Cd2InMg5Se8Tl (space group P2/m, monoclinic)
functional: r²SCAN
bulk modulus B0: 45 GPa

PdScZr (space group P4/nmm, tetragonal)
functional: r²SCAN
bulk modulus B0: 103 GPa

C5Hf2Ta4 (space group C2/m, monoclinic)
functional: r²SCAN
bulk modulus B0: 259 GPa

Sc23CmTe12S24 (space group Pmm2)
functional: r2SCAN+rVV10
bulk modulus B0: 56 GPa